## α-cristobalite SiO2(101) with 4.9 single silanols per nm², band of the Si-O stretch of OH bonded to Hf and Si (mixed with the motion of the slab's own bonds; one mode per cell) at the reacting site after the step O-H* + Hf(OMe)4 → O-Hf(OMe)3* + MeOH, 1.6 nm² cell
DFT (PBEsol) results
remark: not checked against measurements; the product may have lower forms
out-of-plane IR intensity per cell: 48 km/mol

## (2×1) phase of H-covered Si(001), band of the antisymmetric B-H stretch of BH2 bonded to two Ge (one mode per cell) at the reacting site after the step BH3(g) + H* → BH2* + H2(g) (at a surface Ge atom next to Ge), cell area 2.4 nm²
r2SCAN+rVV10 results
remark: not checked against measurements; this method's intensities are noisy on Si and Ge, and weak ones by twofold or more; the product may have lower forms
out-of-plane IR intensity per cell: 0.0 km/mol